Simulation summary

hexagonal Ti4AlC3 (#194) / G0W0 from r2SCAN / G0W0 electron lifetime at 2 eV 8.7 fs / electron IMFP at 2 eV (G0W0) 2.3 nm / electron IMFP at 5 eV (G0W0) 0.5 nm / τh at 2 eV (G₀W₀) 11.4 fs / inelastic mean free path (IMFP) of 2 eV holes from G₀W₀ 3.8 nm
rhombohedral Sc6MoO12 (#148) / DFT (r2SCAN) / aa component of the lattice thermal conductivity tensor at 300 K (BTE with r2SCAN force constants) 4.43 W/m-K / κph(300 K) parallel to b from the Peierls–Boltzmann equation at the r²SCAN level 4.43 W/m-K / lattice thermal conductivity κL in the c direction at 300 K from the phonon BTE with the r2SCAN functional 6.18 W/m-K / phonon mean free path at 50% cumulative lattice thermal conductivity at 300 K (BTE, r2SCAN) 39.1 nm / isotopically pure average lattice thermal conductivity at 300 K (r2SCAN, BTE) 5.02 W/m-K / four-phonon contribution to the total scattering rate of heat-carrying phonons at 300 K (BTE, r2SCAN) 10.6 %
CeNi(BO3)2 (R-3), (10-17) surface / r2SCAN+U / γ_surf 1.0 J/m²
triclinic ordered GeSe0.75S0.25 (#2) / perturbation theory (r2SCAN) / high-frequency dielectric constant used as input to AMSET 12.3
YAl3Ge3 (P63mc), (10-10) surface / DFT (r2SCAN) (remark: perhaps lowered by a distortion) / γ_surf 0.8 J/m²
monoclinic Ca2Ti3O8 (#12) / r2SCANh / theoretical min. direct gap 4.35 eV / calculated density 3.68 g/cm^3 / E_hull (compound itself excluded from the hull) 8 meV per atom
monoclinic BaAu9Zn3 (#12) / DFT (r2SCAN) / magnetic moment 0.0 μB per atom
CsTiVF6 (Imma) / r2SCANh / atomic volume 16 Å³ per atom
monoclinic Bi4ZnO9 (#13) / DD-r2SCANH with spin-orbit coupling / energy by which the lowest direct gap exceeds the band gap with the DD-r2SCANH functional 0.00 eV
rhombohedral Li3TmS3 (#148) / hybrid DFT (HSE06) / heat of formation -1.8 eV atom⁻¹
D023 HfAl3 (#139) / r2SCAN, for the best-conducting or the mean polarisation (remark: above a zero of ε1 at 0.88 eV that is too damped to count) / lowest plasmon energy for the electric field along the most conductive direction or averaged over directions 16.59 eV
orthorhombic Tl2Cu2SnTe4 (#42) / Boltzmann equation in the hybrid HSE06 / mean phonon Γ/ω (HSE06, 300 K) 16.1 %
monoclinic HoRuSi2 (#11) / DFT (r2SCAN) / heat of formation -0.9 eV atom⁻¹
orthorhombic PbZrO4 (#18), (101) facet / DFT (r2SCAN) / γ_surf 1.2 J/m²
orthorhombic Na2CuP (#63), (110) facet / r2SCAN+rVV10 / γ_surf 0.6 J/m²
orthorhombic SrNiGe (#62) / DFT (r2SCAN) / modulus of rigidity (G) 28 GPa / Young modulus 72 GPa
tetragonal Li2ZnSnSe4 (#121), (110) facet / r2SCAN+rVV10 / γ_surf 0.6 J/m²
tetragonal SrCu2Si2 (#139) / DFT (PBEsol) / heat of formation -0.4 eV atom⁻¹
Na4GaAl2Ge3O12Br (Cc), (111) surface / DFT (r2SCAN) (remark: may be polar) / γ_surf 1.2 J/m²
Ti5Ru (C2/m), (111) surface / DFT (r2SCAN) / γ_surf 2.2 J/m²
monoclinic Mg3Ga2Se6 (#5) / DFT (r2SCAN) / heat of formation -1.1 eV atom⁻¹
monoclinic SrSn(PO4)2 (#15) / hybrid DFT (HSE06) / a-axis lattice thermal conductivity at 300 K (BTE, HSE06) 1.81 W/m-K / b-axis lattice thermal conductivity at 300 K (HSE06, phonon BTE) 3.35 W/m-K / κL,c (300 K, BTE, HSE06) 2.44 W/m-K / phonon MFP at 50% of cumulative κL at 300 K from the HSE06 Boltzmann transport equation 22.3 nm / isotopically pure mean κL at 300 K (HSE06, BTE) 2.58 W/m-K / relative contribution of four-phonon processes to the scattering of heat-carrying modes at 300 K, from the Boltzmann transport equation with HSE06 11.7 %
tetragonal Cu2GaAlTe4 (#82), temperature: 300 / Boltzmann equation in r2SCAN+rVV10 / average κL at 300 K (BTE, r2SCAN) 12.26 W/m-K / lattice thermal conductivity along the least conductive direction at 300 K (BTE, r2SCAN) 12.08 W/m-K / ratio of maximum to minimum directional lattice thermal conductivity at 300 K from the Boltzmann transport equation with the r2SCAN functional 1.02 / mean relative phonon linewidth at 300 K (BTE, r2SCAN) 1.00 % / ratio of coherence conductivity κc to total lattice thermal conductivity κL at 300 K (BTE with the r2SCAN functional) 0.62 %
cubic ScHfRuRh (#216), (111) facet / DFT (r2SCAN) / γ_surf 2.3 J/m²
tetragonal Na2InAlTe4 (#82) / hybrid DFT (HSE06) / theoretical energy gap 2.6 eV
Lu3NiRhIn4 (P-6) / r2SCAN+rVV10 / heat of formation -0.6 eV atom⁻¹
monoclinic ZnGe(PO4)2 (#12) / r2SCAN+rVV10 / heat of formation -2.2 eV atom⁻¹
monoclinic Tb3Ga8 (#12), (11-4) facet / DFT (r2SCAN) / γ_surf 0.9 J/m²
As2S2O9 (P21/c) / HSE06, with r2SCAN's spin-orbit correction / theoretical band gap energy Eg of the photodiode material 5.92 eV
Sr7HfN6 (Pbcn), start: r²SCAN / G0W0 from r2SCAN / lowest direct r2SCAN+G0W0 bandgap 2.14 eV / energy of the minimum direct gap above Eg in r²SCAN-based G₀W₀ 0.00 eV
Ga2TeS2 (I41md), (110) surface / DFT (r2SCAN) / γ_surf 0.5 J/m²
orthorhombic Zr3AuS (#63), temperature: 300, mass of: Au, mass: 91.2 / Boltzmann equation in r2SCAN+rVV10, with Au's mass set to 91.2 / mean phonon Γ/ω at 300 K (r2SCAN BTE, atomic mass of one species altered) 1.71 % / off-diagonal share of the phonon thermal conductivity at 300 K from r2SCAN Boltzmann transport with one atomic species assigned a different mass 5.64 % / four-phonon contribution to the total scattering rate of heat-carrying phonons at 300 K with one element's mass modified (BTE, r2SCAN) 5.9 % / κ-weighted median phonon MFP at 300 K with mass substitution on one element (Boltzmann transport, r2SCAN meta-GGA) 14.8 nm